Within HSE06, monoclinic SrGa2O4 [P21] is found to have a shear sound speed (polycrystalline) of 2.876 km s⁻¹ and a θD from elastic constants of 388.9 K.

Within SevenNet-0 (machine-learned potential), monoclinic La3YIn4O12 [Pm] is found to have a shear sound speed (polycrystalline) of 2.740 km s⁻¹ and a θD from elastic constants of 377.8 K.

rhombohedral LaIn4AgS8 [R3m] was studied in PET-OMAD-S (machine-learned potential), where its shear sound speed (polycrystalline) equals 1.673 km s⁻¹ and its θD from elastic constants equals 196.2 K.

rhombohedral Ga2Al5P4As3 [R3m] was studied in PBEsol, where its shear sound speed (polycrystalline) equals 3.580 km s⁻¹ and its θD from elastic constants equals 427.1 K.

Ca4Zn2NiRu3 [Cm] was studied in PET-OMat-S (machine-learned potential), where its shear sound speed (polycrystalline) equals 2.551 km s⁻¹ and its θD from elastic constants equals 309.4 K.

AlBN2 [Pmn21] was studied in PBEsol, where its shear sound speed (polycrystalline) equals 6.984 km s⁻¹ and its θD from elastic constants equals 1152 K.

orthorhombic Rb3AgI2 [Immm] was studied in PBEsol, where its shear sound speed (polycrystalline) equals 1.141 km s⁻¹ and its θD from elastic constants equals 104.5 K.

Within PBEsol, orthorhombic Mg2AsN3 [Cmc21] is found to have a shear sound speed (polycrystalline) of 4.301 km s⁻¹ and a θD from elastic constants of 622.5 K.

CdGa2S3Se [P1] was studied in HSE06, where its shear sound speed (polycrystalline) equals 2.314 km s⁻¹ and its θD from elastic constants equals 265.8 K.

rhombohedral Mo3As2P [R32] was studied in PET-OMAD-S (machine-learned potential), where its shear sound speed (polycrystalline) equals 3.340 km s⁻¹ and its θD from elastic constants equals 447.9 K.

rhombohedral In3Al2P5 [R3m] was studied in PBEsol, where its shear sound speed (polycrystalline) equals 3.044 km s⁻¹ and its θD from elastic constants equals 353.7 K.

AlGaSSe2 [Cc] was studied in MACE-MPA-0 (machine-learned potential), where its shear sound speed (polycrystalline) equals 1.702 km s⁻¹ and its θD from elastic constants equals 186.4 K.

Within MACE-MPA-0 (machine-learned potential), Ba7CaCd2 [P1] is found to have a shear sound speed (polycrystalline) of 1.413 km s⁻¹ and a θD from elastic constants of 125.4 K.

Within HISS, trigonal Mg2ZnPb3Se3Te3 [P31m] is found to have a shear sound speed (polycrystalline) of 1.667 km s⁻¹ and a θD from elastic constants of 177.1 K.

Within HSEsol, monoclinic SrCaSe4 [P2/c] is found to have a shear sound speed (polycrystalline) of 1.904 km s⁻¹ and a θD from elastic constants of 210.1 K.

Nb2TaMo [Pmmm] was studied in r2SCAN, where its shear sound speed (polycrystalline) equals 1.984 km s⁻¹ and its θD from elastic constants equals 258.4 K.

Within PET-OMat-S (machine-learned potential), monoclinic Ta10AgAu [C2/m] is found to have a shear sound speed (polycrystalline) of 1.868 km s⁻¹ and a θD from elastic constants of 238.6 K.

Within PET-OMat-S (machine-learned potential), Sr3CaMg6Ga2 [R3m] is found to have a shear sound speed (polycrystalline) of 2.124 km s⁻¹ and a θD from elastic constants of 231.0 K.

Within PBEsol, orthorhombic SrLuAuS3 [Cmcm] is found to have a shear sound speed (polycrystalline) of 1.844 km s⁻¹ and a θD from elastic constants of 221.7 K.

tetragonal Co4Al3Si [P4/mmm] was studied in PBEsol, where its shear sound speed (polycrystalline) equals 4.077 km s⁻¹ and its θD from elastic constants equals 606.8 K.

MgCdZnTeSe2 [Pm] was studied in PET-OMat-S (machine-learned potential), where its shear sound speed (polycrystalline) equals 1.907 km s⁻¹ and its θD from elastic constants equals 207.2 K.

monoclinic RbKTl2Br2Cl2 [P2/m] was studied in PET-MAD-S 1.6 (machine-learned potential), where its shear sound speed (polycrystalline) equals 1.286 km s⁻¹ and its θD from elastic constants equals 129.6 K.

orthorhombic Sn2Pb3Si3 [Amm2] was studied in LDA, where its shear sound speed (polycrystalline) equals 2.020 km s⁻¹ and its θD from elastic constants equals 218.3 K.

Within PBEsol, monoclinic MgHgZnSSe2 [Cc] is found to have a shear sound speed (polycrystalline) of 1.863 km s⁻¹ and a θD from elastic constants of 215.1 K.

TiNi2 [Cmcm] was studied in PBEsol, where its shear sound speed (polycrystalline) equals 2.847 km s⁻¹ and its θD from elastic constants equals 417.1 K.

monoclinic Ga2SSe2 [Cc] was studied in PBEsol, where its shear sound speed (polycrystalline) equals 2.198 km s⁻¹ and its θD from elastic constants equals 252.5 K.

B7NP6 [R3] was studied in GFN1-xTB (tight binding), where its shear sound speed (polycrystalline) equals 7.104 km s⁻¹ and its θD from elastic constants equals 1050 K.

Within SevenNet-0 (machine-learned potential), monoclinic YTl2BiSe3S [Pm] is found to have a shear sound speed (polycrystalline) of 1.454 km s⁻¹ and a θD from elastic constants of 156.8 K.

triclinic Ag4Sn2Se3STe2 [P1] was studied in PBEsol, where its shear sound speed (polycrystalline) equals 1.473 km s⁻¹ and its θD from elastic constants equals 163.0 K.

Within PET-OMat-S (machine-learned potential), Sc2MnFeAu8 [I4/mmm] is found to have a shear sound speed (polycrystalline) of 1.583 km s⁻¹ and a θD from elastic constants of 204.0 K.

Within PBEsol, orthorhombic CrB4 [Pnnm] is found to have a shear sound speed (polycrystalline) of 7.898 km s⁻¹ and a θD from elastic constants of 1335 K.

Within optB88-vdW, monoclinic LiSn2I5 [C2] is found to have a shear sound speed (polycrystalline) of 1.256 km s⁻¹ and a θD from elastic constants of 121.0 K.